Calculated properties

amorphous In-Ga-Zn oxide (In:Ga:Zn = 10:1:1), O atom (bonded to 3 In and 1 Zn; 3.51 Å from the defect) at interstitial H (charge -1; as a hydroxyl; nearest metals Ga at 2.7 Å, Zn at 2.7 Å, In at 2.8 Å, In at 3.0 Å and In at 3.2 Å) | r2SCAN meta-GGA (remark: such values missed their lab check; a learned potential made the glass; it may ionize in a larger cell; metals trap two of the electrons, and in HSE06 such forms are almost never as stable as charge +1; includes a lasting rearrangement of the glass) | ¹⁷O C_Q: -1.51 MHz | EFG tensor asymmetry: 0.81
zircon-type ZrSiO4, F incorporated on the O sublattice, charge 0, spin 1/2, about Cs symmetry, nucleus: Zr with 7 O at 2.06 to 2.28 Å and 1 F at 2.28 Å, 3.91 Å from the atom with the most spin | PBEsol on HSE06 geometries (remark: hardly checked against measurements for such a metal; this charge is never the stable one; the orbital term is left out, and may be large; the isotropic part lacks core polarization) | Zr-91 spin-dipolar hyperfine constant A_dip (A∥ = A_iso + 2A_dip): 2.21 MHz